HfWRe$_2$N$_6$ (space group Cmcm) by DFT-HSE06 -> computed E$_g$ 0.47 eV
ordered ZnSb$_{1.5}$As$_{0.5}$ (space group P2$_1$/c) by DFT-HSE06 -> computed E$_g$ 0.87 eV
KCaBr$_5$ (space group Pnma) by HSEsol -> computed E$_g$ 2.75 eV
CaTmS$_2$ (space group Fd$\bar{3}$m) by DFT-r2SCAN (remark: 4f levels left out) -> computed E$_g$ 0.00 eV
Cs2NaAs3O9 (space group P63/m) by DD-r2SCANH with spin-orbit coupling -> computed E$_g$ 7.57 eV
TiSn7O16 (space group Immm) by G0W0 with spin-orbit coupling -> computed E$_g$ 3.74 eV
Li$_{15}$Mg$_9$Pd$_{11}$AgSn$_{12}$ (space group P3m1) by DFT-PBEsol -> computed E$_g$ 0.00 eV
CdGeTe$_3$ (space group R3m) by r2SCAN+D4 -> computed E$_g$ 0.00 eV
GaAlH$_4$SeSBrCl$_5$ (space group P1) by DFT-HSE06 -> computed E$_g$ 5.22 eV
TiWO$_5$ (space group P4/nmm) by DFT-HSE06 -> computed E$_g$ 3.31 eV
GeNb2O5S (space group Cc) by r2SCANh -> computed E$_g$ 1.75 eV
monoclinic gallium sesquiselenide by r2SCAN+rVV10 -> computed E$_g$ 1.63 eV; vs experiment: band gap = 1.98 eV (β, 300 K, electrical)
TlRh$_5$S$_8$ (space group C2/m) by DFT-HSE06 -> computed E$_g$ 1.14 eV
AgIr3S6 (space group C2/m) by DFT-HSE06 -> computed E$_g$ 1.72 eV
Ti$_3$TaFe$_2$NiIrAs$_4$ (space group P222$_1$) by DFT-HSE06 -> computed E$_g$ 1.11 eV
PbZnO$_2$ (space group Pnma) by DFT-HSE06 -> computed E$_g$ 2.83 eV